DFT results

| formula | space group | method | energy offset between the first and second valence bands [eV] |
|---|---|---|---|
| CaCl2-type CaBr2 | - | r²SCAN+rVV10 | 0.00 |
| Sr(BF4)2 | #12 | DFT-r2SCAN | 0.00 |
| BaSc4Si5O17 | P21/m | DFT-r2SCAN | 0.00 |
| Mg4ZnO5 | #12 | DFT-r2SCAN | 0.03 |